crystal, symmetry, case, theory, remark, "most stable charge state (at the core, Fermi level at mid-gap) [e]", "most stable charge state (in the bulk, Fermi level at mid-gap) [e]", "transition level above the bulk valence band (+2/+1, at the core) [eV]", "transition level above the bulk valence band (+1/0, at the core) [eV]", "transition level above the bulk valence band (0/-1, at the core) [eV]", "transition level above the bulk valence band (+2/+1, in the bulk) [eV]"
hexagonal silicon carbide (SiC), "P6₃mc, #186", "V_C in the Si core of the 90° basal-plane Shockley partial dislocation, 4H polytype, Burgers vector 1/3⟨1-100⟩, line along ⟨11-20⟩, glide plane (0001), core structure: glide set, with the single-period reconstruction, one defect per 12.3 Å of line", HSE06 on r2SCAN geometries, not checked against measurements, 0.00, 2, 1.06, 1.16, 2.29, 1.67